compound, space group, case, method, remark, step-induced dipole moment μ per edge repeat (μ > 0 lowers the work function) [D]
cubic RuAl intermetallic, "Pm-3m, no. 221", "[1-10]-oriented step edge on the (110) face, stepped (2 2 -1) surface, terraces 6.0 Å across, non-reconstructed one-layer step, edge termination of second-lowest PBEsol formation energy with chemical potentials halfway between their limits, most undercoordinated atom Ru (7 neighbors), depleted in Al by 0.5 atoms per repeat length relative to bulk and terraces", r²SCAN+rVV10 on rescaled PBEsol geometries, "run without spin, though a magnetic state lies lower; such dipoles came out smaller than the few measured ones", -0.002